formula, symmetry, case, functional, remark, atomic volume [Å^3/atom]
ZnAlBO4, I-4, +0.8% isotropic strain within the (001) plane, vdW-DF3-opt1, -, 10
In3SbTe2, Immm, -, DFT-r2SCAN, -, 29
Ti3Bi2, R-3m, -, PET-OMat-S (machine-learned potential), -, 22
Al4GaP3Se3, Pmm2, -, MACE-MPA-0 (machine-learned potential), -, 23
AsP3, R3, -, SevenNet-0 (machine-learned potential), doubtful: it relaxed to a cell whose proportions differ from the given one's by over 8%, 21
Ga4Al3N5AsP, Cm, -, DFT-r2SCAN, -, 13
LaZr2Ir2, I4/mmm, 2 GPa, DFT-r2SCAN, -, 23
ScInBiO2, I4mm, +2.4% isotropic strain within the (001) plane, DFT-PBEsol, -, 18